Simulation summary

r²SCAN+rVV10 run on lithium thallium plutonium chloride Li2TlPuCl8 (space group Cmmm) finished: electron DOS effective mass = 0.47 m0, effective density of states at the conduction band edge at room temperature = 8.1e+18 per cm³, energy difference from the first conduction band to the next with the same spin = 0.89 eV, exchange splitting between the conduction band minima of the two spin channels = 0.07 eV, density-of-states mass m_d* for holes = 21 m0, hole effective density of states (Nv) at room temperature = 2.5e+21 per cm³
r2SCAN meta-GGA run on Ca2AuSn2 (space group C2/m) finished: Au–Sn nearest-neighbor distance = 2.74 angstrom, Ca–Sn nearest-neighbor distance = 3.24 angstrom, Ca–Au nearest-neighbor distance = 3.27 angstrom
r2SCAN meta-GGA run on LiGe (space group I41/amd) finished: mean atoms-in-molecules (AIM) charge on Li = 0.86 e, mean atoms-in-molecules (AIM) charge on Ge = -0.86 e
r2SCAN meta-GGA run on URhIn5 (space group P4/mmm) finished: mean atoms-in-molecules (AIM) charge on U = 1.19 e, mean atoms-in-molecules (AIM) charge on Rh = -0.98 e, mean atoms-in-molecules (AIM) charge on In = -0.04 e
r²SCAN+rVV10 run on C4H12N6 (space group P2_1/c) finished: b-axis electron effective mass = 1.1 m0, conduction-band effective mass at 13° from the a axis = 1.6 m0, effective mass of electrons at an angle of 13° to the normal of the ab plane = 4.4 m0
r2SCAN meta-GGA run on Ta-Nb-Ga compound Ta6NbGa (space group Pm-3) finished: ħω_p = 3.24 eV, square root of the mean-square Fermi velocity = 3.26 ×10⁵ m/s, product of electrical resistivity ρ and carrier mean free path λ = 16.4 ×10⁻¹⁶ Ω m²
r²SCAN+rVV10 run on Y4RhTe2S (space group P2/m) finished: ħω_p = 2.72 eV, square root of the mean-square Fermi velocity = 3.65 ×10⁵ m/s, product of electrical resistivity ρ and carrier mean free path λ = 25.5 ×10⁻¹⁶ Ω m², minimum plasma energy ħω_p = 2.31 eV, highest plasma frequency ω_p in any direction = 3.02 eV, ρλ product along the best axis = 20.9 ×10⁻¹⁶ Ω m²
r²SCAN+U run on Cu3Mn3Te2O16 (space group Cm) finished: mean atoms-in-molecules (AIM) charge on Cu = 1.34 e, mean atoms-in-molecules (AIM) charge on Mn = 2.01 e, mean atoms-in-molecules (AIM) charge on Te = 3.37 e, mean atoms-in-molecules (AIM) charge on O = -1.05 e
r2SCAN meta-GGA run on Ca-Ir-Zn compound Ca3Ir3Zn (space group Cmcm) finished: optical reflectivity R at 450 nm = 46 %, optical reflectivity R at 550 nm = 49 %, optical reflectivity R at 633 nm = 49 %, optical reflectivity R at 650 nm = 49 %
HSE06 hybrid DFT run on C6H10BaNiO11 (space group Cc) finished: calculated bandgap energy = 5.83 eV
r²SCAN+U run on potassium copper cobalt chloride K2CuCoCl6 (space group P-1) finished: conduction-band effective mass at 3° from the a axis = 1.3 m0, effective electron mass along a direction 3° from [010] = 1.7 m0
r2SCAN meta-GGA run on yttrium platinum germanide YPtGe2 (space group Cmcm) finished: unscreened Drude plasma energy = 4.43 eV, lowest bare plasma energy over all polarisations = 3.11 eV, lowest bulk plasmon energy = 16.58 eV, solar absorptance of an opaque sample = 42 %, visible light transmittance of a 10 nm film = 28 %, spectral width of the hyperbolic regime = 0.00 eV
r2SCAN meta-GGA run on LiCaRhF6 (space group P-31c) finished: average QTAIM atomic volume of Li = 2.9 Å3, average QTAIM atomic volume of Ca = 12.0 Å3, average QTAIM atomic volume of Rh = 11.9 Å3, average QTAIM atomic volume of F = 14.4 Å3
r2SCAN meta-GGA run on cobalt hafnium sulfide CoHf3S6 (space group R-3) finished: worst-axis resistivity scaling figure of merit ρ_0 × λ = 124 ×10⁻¹⁶ Ω m², degree of spin polarization of the current = -6 %
HSE06 hybrid DFT run on lanthanum nickel scandium oxide La2NiScO6 (space group P2_1/c) finished: largest sphere-integrated Ni moment magnitude = 0.89 μB
r2SCAN meta-GGA run on AgAsS2 (space group P2_1) finished: mean atoms-in-molecules (AIM) charge on Ag = 0.44 e, mean atoms-in-molecules (AIM) charge on As = 0.87 e, mean atoms-in-molecules (AIM) charge on S = -0.66 e
r2SCAN meta-GGA run on Ru-Rh-Ga-Sn compound RuRhGaSn (space group F-43m) finished: unscreened Drude plasma energy = 4.34 eV, lowest bulk plasmon energy = 18.13 eV, solar absorptance of an opaque sample = 46 %, visible light transmittance of a 10 nm film = 21 %, mean interband ε″ (800–2500 nm) = 26
r²SCAN+U run on pyroxene CaMnGe2O6 finished: magnitude of the Mn quadrupole coupling constant = 4.93 MHz, highest ν_NQR(Mn) = 1.48 MHz, principal component of the electric field gradient at the germanium site = -11.5 ×10²¹ V/m², EFG asymmetry (Ge) = 0.57, magnitude of the Ge quadrupole coupling constant = 54.7 MHz, highest ν_NQR(Ge) = 8.88 MHz
r²SCAN+rVV10 run on C8H14Cl4CuN4S2 (space group P-1) finished: mean atoms-in-molecules (AIM) charge on Cu = 0.96 e, mean atoms-in-molecules (AIM) charge on C = 0.32 e, mean atoms-in-molecules (AIM) charge on N = -1.33 e, mean atoms-in-molecules (AIM) charge on H = 0.26 e, mean atoms-in-molecules (AIM) charge on S = 0.35 e, mean atoms-in-molecules (AIM) charge on Cl = -0.64 e
r2SCAN meta-GGA run on Pt-Cu-Au compound Pt3Cu4Au (space group I4/mmm) finished: average QTAIM atomic volume of Pt = 17.2 Å3, average QTAIM atomic volume of Cu = 10.2 Å3, average QTAIM atomic volume of Au = 17.0 Å3
r2SCAN meta-GGA run on Pd9Au2Zn (space group P4/mmm) finished: average QTAIM atomic volume of Pd = 15.2 Å3, average QTAIM atomic volume of Au = 17.2 Å3, average QTAIM atomic volume of Zn = 11.1 Å3
r2SCAN meta-GGA run on silver copper tin sulfide AgCuSn2S4 (space group Fmm2) finished: real relative permittivity (n² − k²) at 633 nm = 4.3, imaginary part of the dielectric function at 633 nm = 3.2
r2SCAN meta-GGA run on La-Au-Ga compound LaAuGa3 (space group Cmcm) finished: Ga 4s electron count per atom (filled states) = 1.1, gallium 4s band centre (filled states only, Fermi level at zero) = -6.64 eV, Ga 4p electron count per atom (filled states) = 2.1, gallium 4p band centre (filled states only, Fermi level at zero) = -3.46 eV
r²SCAN+rVV10 run on Hf-Cu-Bi compound HfCuBi (space group I4/mmm) finished: formation enthalpy = -0.11 eV per atom
r2SCAN meta-GGA run on Fe-Rh-Pd compound Fe3RhPd2 (space group Cmmm) finished: Fe–Rh nearest-neighbor distance = 2.61 angstrom, Fe–Pd nearest-neighbor distance = 2.65 angstrom
r2SCAN meta-GGA run on indium niobium oxide InNbO4 (space group Cmcm) finished: a-axis hole effective mass = 0.81 m0, hole effective mass along the b axis = 2.1 m0, effective hole mass along the crystallographic c axis = 2.6 m0
r2SCAN meta-GGA run on hafnium zirconium niobium nitride Hf2Zr3NbN6 (space group C2/m) finished: worst-axis resistivity scaling figure of merit ρ_0 × λ = 13.1 ×10⁻¹⁶ Ω m²
HSE06 hybrid DFT run on Rb3Pm2HoTe6 (space group C2/m) (remark: 4f levels left out) finished: calculated bandgap energy = 1.91 eV
r²SCAN+U run on barium lead nickel fluoride BaPbNiF6 (space group P3) finished: hole effective density of states (Nv) at room temperature = 5.9e+20 per cm³, ΔE to next VB (same spin) = 0.13 eV, energy separation between the spin-up and spin-down valence-band maxima = 0.15 eV
r²SCAN+U run on Mg(VO)4(PO4)4 (space group P1) finished: P–O nearest-neighbor distance = 1.51 angstrom, V–O nearest-neighbor distance = 1.58 angstrom, Mg–O nearest-neighbor distance = 1.99 angstrom
r2SCAN meta-GGA run on Hf2TiAg (space group P4/mmm) finished: ħω_p = 3.14 eV, square root of the mean-square Fermi velocity = 3.08 ×10⁵ m/s, product of electrical resistivity ρ and carrier mean free path λ = 16.8 ×10⁻¹⁶ Ω m², minimum plasma energy ħω_p = 2.51 eV, highest plasma frequency ω_p in any direction = 3.41 eV, ρλ product along the best axis = 14.5 ×10⁻¹⁶ Ω m²
r²SCAN+rVV10 run on Cs2NaGdAt6 (space group Fm-3m) finished: average spin moment per Gd atom including induced moments = 7 μB